First-principles data

kesterite ZnAg$_2$SiSe$_4$ by r2SCAN meta-GGA → elastic stiffness constant C$_{16}$ -0.2 GPa